LAK ΔSCF on r2SCAN geometries predicts that an O atom (bonded to 3 W at 2.00 to 2.12 Å; 1.1 Å outside the electrode's outer plane) in a stack of W(110)/a-SiO2/W(110) MIM structure with 1.8 added oxygen atoms per nm² (remark: atoms' shifts narrowly missed their lab check; one small model of the interface; the stack has a lower, rebuilt form; the shift's zero is unsure by a few tenths of an eV) has an O 1s core-level shift with respect to the mean binding energy in a-SiO2 3–5.5 Å from the metal of -2.21 eV.
DD-PBE0 gives N on O's site in amorphous In-Ga oxide (In:Ga = 1:5) (at an O site originally bonded to Ga at 1.83 Å, Ga at 1.85 Å, In at 2.13 Å) (remark: a learned potential made the glass; not checked against measurements, and a related check on crystals missed; a single hole may be bound too weakly; one site in one model) a charge-state transition level (+1/0) under the CBM of 2.36 eV, a charge-state transition level (0/-1) under the CBM of 1.51 eV, a charge-state transition level (+1/0) referenced to the VBM of 2.10 eV and a charge-state transition level (0/-1) referenced to the VBM of 2.94 eV.
r2SCAN+rVV10//rev-vdW-DF2 predicts that CH3C adsorbed on Ir(111) (surface cell area 1.03 nm²) (remark: a forced packing, past saturation) has an E_form per adsorbate (mean, 10.7 nm⁻², reference states CH4(g), H2(g)) of 1.62 eV and an E_form per adsorbate (mean, 11.6 nm⁻², reference states CH4(g), H2(g)) of 1.91 eV.
B3LYP-D4/C-PCM predicts that Si-O hydrolysis aided by H2PO4⁻ (aqueous, SiO2 modeled as the cluster Si(OH)2F-OSi(OH)3) (extra explicit waters: 3, etchant: 1 M, mechanism: associative) (remark: this method missed its lab check) has a Gibbs free energy increase at 25 °C between the two points that define the ωB97M-V barrier of 69.7 kJ/mol.
rev-vdW-DF2 predicts that AlMe2Cl adsorbed on TiN(111), with a full layer of O in the places of the next N, and H on one O in three (molecularly adsorbed at 1.08 per nm²) (remark: an idealized termination) has a shortest bond length between an Al atom of the adsorbate and an O atom of the surface of 1.89 Å.
optB88-vdW//rev-vdW-DF2 predicts that RuI3/RuAl(100) (Al-terminated) (remark: the same calculation in rev-vdW-DF2 missed its lab check on binding energies; some starts fell apart, so it may be short-lived) has a harmonic ΔG_ads at 200 °C, 10 Pa of -4.28 eV, a harmonic ΔG_ads at 300 °C, 10 Pa of -3.98 eV and a harmonic ΔG_ads at 400 °C, 10 Pa of -3.69 eV.
DFT (PBEsol) gives polar orthorhombic (Pca21) HfO2 with Al on 3.12% of the cation sites, Gd on 3.12% of the cation sites and compensating vacancies on 1.56% of the O sites (stress-free, one quasi-random Hf30AlGdO63 cell, uniform polarization reversal with oxygen crossing the cation planes, through Pbcm) (remark: the same calculation in r2SCAN+rVV10 missed its lab check; real films switch at far lower fields) an intrinsic coercive field from max. dE/dP along the path, forward switching of 16.1 MV/cm and an intrinsic coercive field from the maximum slope of the switching path, backward of 16.0 MV/cm.
r2SCAN meta-GGA predicts that a Zn atom (bonded to 5 O; to 6 O without the defect; 3.25 Å from the defect) at interstitial H (charge +1; as a hydroxyl; nearest metals Ga at 2.4 Å, In at 2.6 Å, Ga at 2.8 Å, Ga at 2.9 Å and Zn at 3.0 Å) in a-InGaZnO4 (remark: such values missed their lab check; a learned potential made the glass; includes a lasting rearrangement of the glass) has an electric quadrupole interaction constant C_Q(⁶⁷Zn) of 19.8 MHz and a η_Q of 0.08.
PBE0-D3(BJ)/SMD//B3LYP-D4 with no outer waters gives the aqueous complexation reaction [In(H2O)6]3+ + C2H3N3 = [In(C2H3N3)(H2O)5]3+ + H2O (ligand, in any protonation state: 1,2,4-triazole) (remark: the same calculation in ωB97M-V/SMD missed its lab check; the method's mean absolute error on like measurements is 8.8 log units) a base-10 logarithm of the binding constant K at 25 °C of 2.1.
DFT (PBEsol) predicts that Ti_2/RuO2(110) (clean surface) (lowest energy found, reactions with the surface allowed) (remark: it reacts with the surface, and a lower structure may well be missing; the slab's magnetism may be an artefact) has a smallest Ti-Ti separation within the cluster of 3.21 Å, a minimum distance to surface O atoms of 1.85 Å, a Bader net charge on the supported cluster (positive = electron-deficient) of 3.71 e, a Hirshfeld net spin population N↑ − N↓ of the cluster of 0.0 μB and a cluster adhesion energy referenced to the unrelaxed gas-phase cluster in its supported shape (positive means bound) of 16.89 eV.
r2SCAN ΔSCF on r2SCAN+rVV10 geometries gives an O atom (in a molecule with no bond to the surface; bonded to H and P; donating an H bond to O; one of 2 alike) of intact adsorbed BuPO3H2 on (101) surface of α-cristobalite SiO2 with a single-silanol density of 4.9 nm⁻² (adsorbate coverage of 0.61 per nm²) (remark: not checked against measurements) a core-level O 1s binding-energy shift (relative to O bonded to H and P in gaseous BuPO3H2) of -0.82 eV, an initial-state part of the O 1s shift (relative to O bonded to H and P in gaseous BuPO3H2) of 0.13 eV and a final-state (screening) part of the O 1s shift (relative to O bonded to H and P in gaseous BuPO3H2) of -0.95 eV.
DFT (PBEsol) predicts that polar orthorhombic (Pca21) Hf0.5Zr0.5O2 with Ga on 12.5% of the cation sites and compensating vacancies on 3.12% of the O sites (relaxed lattice parameters and positions (zero stress), one Hf14Zr14Ga4O62 SQS, no configurational averaging) has an ε_r^S (static, mean) of 25.6, a κ along the long axis a (static, fixed strain) of 21.0, a low-frequency dielectric constant along [010], clamped cell of 26.2 and a clamped static relative permittivity along the polar axis c of 29.7.
r2SCAN+rVV10 predicts that a Nb atom (bonded to 5 Cl, and to 3 Rh of the surface) of intact adsorbed NbCl5 on clean Rh(111) (adsorbate coverage of 1.01 per nm²) (remark: at best metastable, as a reacted form is lower) has a minimum Nb–Cl bond length of 2.36 Å, a maximum bond distance r_max(Nb–Cl) of 2.65 Å, a shortest adsorbate–surface Nb–Rh distance of 2.41 Å, a longest Nb–Rh bond length to the surface of 2.87 Å and a perpendicular height above the outermost heavy atom of the adsorbate-free substrate of 2.2 Å.
HSE06 hybrid DFT gives H in an interstitial position neighboring a N self-interstitial in AlN (lowest formation energy configuration for each q) (remark: not checked against measurements) a relaxation volume in charge state 0 of 11.9 Å3, a rate of change of formation energy with (001) in-plane biaxial tensile strain at charge 0 of -173 meV/%, a lowest slope of formation energy vs. tensile strain among defect orientations, uniaxial stress along [100], charge 0 of -87 meV/% and a strain sensitivity of the defect formation energy under [100] uniaxial tensile stress, signed maximum over orientations (q = 0) of -17 meV/%.
r2SCAN with a full core hole predicts that an O atom (of a hydroxyl; neighbours Ga at 1.92 Å (which has 4 O), Zn at 2.04 Å (4 O), In at 2.47 Å (6 O); H at 1.002 Å; 1.0 Å from the defect) at interstitial H (charge +1; as a hydroxyl; nearest metals Zn at 2.2 Å, Ga at 2.4 Å, In at 2.5 Å, In at 2.8 Å and In at 2.9 Å) in amorphous 5:1:3 indium-gallium-zinc oxide (broadened by 1 eV, energy scale aligned to the experimental peak of ZnO) (remark: such values missed their lab check; a learned potential made the glass) has a rising-edge energy at 0.25 Mb in the O K-edge absorption spectrum of 533.89 eV, a centre of gravity of the oxygen K-edge X-ray absorption spectrum over 528–548 eV of 539.52 eV and an O K-edge XAS peak position (only peak) of 537.8 eV.
r2SCAN-D4//PBE0-D3(BJ) gives the gas-phase reaction Se(SiMe3)2 + H2O → Se(SiMe3)(OH) + SiHMe3 (remark: not checked against measurements) an enthalpy of reaction at 298 K of 189.7 kJ/mol.
transition-state theory on r2SCAN+rVV10 predicts that the reaction HfCp(NMe2)3 → Hf(C5H5)(NMe2)2* + NMe2* (HfCp(NMe2)3 = (cyclopentadienyl)tris(dimethylamido)hafnium) at a full inhibitor layer of ethanethiol (bound by EtSH → C2H5S* + ½ H2; 6.1 per nm²), less one molecule per cell, on clean Cu(111) (surface cell area 1.48 nm², p = 10 Pa) (remark: not checked against measurements; a surface atom is drawn up, over an unknown barrier; from a constrained structure, not a true saddle; with estimated vibrations) has a log10 of the pre-exponential factor for the reaction from the adsorbed state in s⁻¹ at 250 °C of 9.8 and a log10 of the forward rate constant from the adsorbed state (s⁻¹) at 250 °C of -17.5.
CCSD(T)//PBE0-D3(BJ) gives the gas-phase reaction ZnCl2(NHMe2) → ZnCl2 + HNMe2 (remark: not checked against measurements) a bond dissociation enthalpy at 298 K of 113.3 kJ/mol.
DFT (PBEsol) gives the rock-salt ZrN(001) / fcc Cu(111) junction (listed from the bottom up, matched at 8:15 surface cells, strained by up to 1.3%, close-packed rows parallel) (remark: the same calculation in r2SCAN missed its lab check; an idealized interface) a Cu-on-ZrN work of adhesion of 1.58 J m-2.
scalar-relativistic r2SCAN predicts that an isolated pair of neutral Li and F atoms (lowest electronic state found, relative to the separate atoms) (remark: not checked against measurements) has a potential energy of interaction with the atoms 0.25 Å apart of 433.2 eV, a potential energy of interaction with the atoms 0.3 Å apart of 285.3 eV, a potential energy of interaction with the atoms 0.35 Å apart of 196.4 eV, a potential energy of interaction with the atoms 0.4 Å apart of 140.9 eV, a potential energy of interaction with the atoms 0.45 Å apart of 105.4 eV and a potential energy of interaction with the atoms 0.5 Å apart of 81.96 eV.
PBE0-D3(BJ)//ωB97X-D3(BJ) gives the gas-phase reaction SiCl3(CH2CH2CH3) + SiF(OH)(OSiH3)2 → SiCl2(CH2CH2CH3)(OSiF(OSiH3)2) + HCl (second reactant: a molecular model of a silanol beside a fluoride; surface modeled: silica) (remark: not checked against measurements; part of the path wasn't followed, so the barrier may be higher) a ΔH‡(298 K) relative to separated reactants on the singlet surface of 51.6 kJ/mol.
RPBE//r2SCAN+rVV10 predicts that the reaction O(surface) + 2 HF(g) → 2 F(surface) + H2O(g) on initially unmodified, bare monoclinic HfO2(-111) in which 0.8 O per square nanometre have each given way to 2 F (1.31 nm² surface cell) (remark: not checked against measurements) has an avg. reaction energy, zero to current coverage of -1.92 eV.
r2SCAN meta-GGA predicts that cubic Y3Ni6Al2 [Im-3m, cubic] (r2SCAN-optimized geometry) has a ρ₀λ product (constant mean free path approximation) of 26.8 ×10⁻¹⁶ Ω m².
PBEsol ΔSCF on r2SCAN+rVV10 geometries gives a C atom (in C10H24MoN3; bonded to 3 H and C; one of 6 alike) of the adsorbed product of the step Si-H* + Mo(NtBu)2(NMe2)2 → Si-Mo(NtBu)2(NMe2)* + HNMe2 on Si(100)-(2×1), with one H on each dimer atom (coverage 0.85 per nm²) (remark: not checked against measurements; the product may have lower forms) a core-level C 1s binding-energy shift (relative to C bonded to 3 H and C in gaseous Mo(NtBu)2(NMe2)2) of -0.34 eV.